r2SCAN run on TaNiPt2 (No. 139) finished: formation energy = -0.69 eV/atom
r2SCAN+rVV10 run on (0001)-oriented MgIn2Se2S2 surface (No. 166) finished: surface energy = 0.12 J/m2
r2SCAN run on (103)-oriented Sr4As2O surface (No. 139) finished: surface energy = 0.74 J/m2
r2SCAN run on Ti3ON (No. 161) finished: spread of the superconducting gap over the Fermi surface in r2SCAN, with any correction for spin-orbit coupling = 15 %, London penetration depth without defects in r2SCAN, with any correction for spin-orbit coupling = 82 nm, coherence length without defects in r2SCAN, with any correction for spin-orbit coupling = 28 nm, product of λ and the phonons' mean square energy in r2SCAN, with any correction for spin-orbit coupling = 957 meV², logarithmic mean energy of the phonons that couple = 31.6 meV
r2SCAN+rVV10 run on NaZn(SO4)F (No. 15) finished: computed band gap = 5.35 eV
r2SCAN run on Ti6Ga4N (No. 20) finished: net magnetic moment = 0.00 μB/atom
r2SCAN+rVV10 run on (51-2)-oriented AgMgGaTe3 surface (No. 8) finished: surface energy = 0.41 J/m2
r2SCAN run on CaGdO2 (No. 166) finished: shear modulus = 82 GPa, Young's modulus = 205 GPa
r2SCAN run on (11-20)-oriented MgNi2Sn2 surface (No. 164), NSP calculation finished: work function = 4.31 eV
r2SCAN run on AcHgIn (No. 12) finished: bulk modulus = 52 GPa
linear response in r2SCAN run on Sm2Pt3Ga5 (Ibam) finished: electron-phonon coupling λ in r2SCAN = 0.61
r2SCAN run on β-LaSc3(BO3)4 (R32) finished: density = 3.80 g/cm³, energy above competing phases = -6 meV/atom, cohesive energy = 7.04 eV/atom; vs lab value: LaSc3(BO3)4 (monoclinic, C2/c): density 3.8 g/cm³ (single crystal, undoped)
r2SCAN run on Ti3Co20B6 (No. 225) finished: bulk modulus = 238 GPa
r2SCAN run on CaSnO3 (Pnma), (101) surface finished: surface energy = 1.44 J/m2
r2SCAN+rVV10 run on TlNdTe4 (No. 125) finished: volume = 34.1 Å³/atom
r2SCAN+U run on Cr2Sb2O11 (No. 166) finished: formation energy = -1.49 eV/atom
Meep, on r2SCAN run on hexagonal FeGe finished: wire-grid extinction ratio at 193 nm = 20.4 dB, wire-grid transmittance at 193 nm = 33 %
r2SCAN run on MgTi2N3 (No. 71) finished: ratio of the second-greatest to the greatest of the three principal plasma energies = 0.91, share of sunlight that a flat surface absorbs = 58 %, transmittance of daylight through a film 10 nm thick = 68 %, plasmonic quality −ε1/ε2 at 633 nm = 0.00, reflectance at 633 nm = 19 %, contrast of the reflectance between polarisations at 633 nm = 7 points
r2SCAN run on Ho2Hg3Pb3 (No. 47) finished: volume = 25.5 Å³/atom
r2SCAN+rVV10 run on ScIn3S6 (I41/amd), temperature: 300 finished: lattice thermal conductivity in its best direction at 300 K by the Boltzmann equation in r2SCAN = 2.52 W/(m K), mean lattice thermal conductivity with one isotope of each element at 300 K by the Boltzmann equation in r2SCAN = 2.51 W/(m K), share of the heat-carrying phonons' scattering that is by four-phonon collisions at 300 K by the Boltzmann equation in r2SCAN = 7.1 %, free path beyond which half of the heat is carried at 300 K by the Boltzmann equation in r2SCAN = 78.1 nm, lattice thermal conductivity along a at 300 K by the Boltzmann equation in r2SCAN = 2.49 W/(m K), lattice thermal conductivity along b at 300 K by the Boltzmann equation in r2SCAN = 2.49 W/(m K)
HSE06 run on CoSO4 (No. 63) finished: computed least direct gap = 4.85 eV
phonons alone in r2SCAN, at 300 K run on ZrIn (No. 123) finished: mean free path of electrons at 300 K in r2SCAN = 8.8 nm
Meep, on r2SCAN run on Sc5AsSe4 (No. 71) finished: wire-grid extinction ratio at 365 nm = 13.3 dB, wire-grid transmittance at 365 nm = 72 %
r2SCAN+rVV10, with independent particles run on Ca2Au3In5 (No. 36) finished: film's extinction coefficient k at 193 nm = 1.55, film's refractive index n at 193 nm = 0.83, thickness for an optical density of 3 at 193 nm = 74 nm
anisotropic Eliashberg theory in r2SCAN run on NaSc2S3 (No. 164), spin-orbit: if heavy finished: superconducting temperature by anisotropic Eliashberg theory in r2SCAN, with any correction for spin-orbit coupling = 0.2 K
rev-vdW-DF2 run on AgCuAl2S4 (I-4) finished: formation energy = -0.84 eV/atom
r2SCAN's bands fitted to HSE06's (with spin-orbit coupling) run on CuMg2InSe4 (No. 121), temperature: 600, bands: hse06, carriers: holes, doping: 19 finished: band gap of the bands used, in HSE06 with spin-orbit coupling = 1.84 eV
r2SCAN run on MnCuAl2 (No. 123) finished: width of the hyperbolic range of photon energy = 0.00 eV, chroma C* = 2, lightness L* = 80.8, redness a* = 0.00, yellowness b* = -2, least plasma energy over polarisations = 4.44 eV
PBEsol run on C40 CrSi2 (P6222), (10-11) surface, no spin (remark: may be polar) finished: surface energy = 2.46 J/m2
phonons alone in r2SCAN, at 300 K run on Ti3CuAl2N (No. 227) finished: mean free path of electrons at 300 K in r2SCAN, with any correction for spin-orbit coupling = 2.6 nm, phonon-limited resistivity at 300 K in r2SCAN, with any correction for spin-orbit coupling = 170.41 μΩ cm
HSE06 run on CdZn3Se4 (Pmn21) finished: net magnetic moment = 0.00 μB/atom
r2SCAN+D4 run on 1T-HfS2 finished: lattice thermal conductivity in r2SCAN with dispersion forces at 300 K in the best direction = 18.6 W/(m K)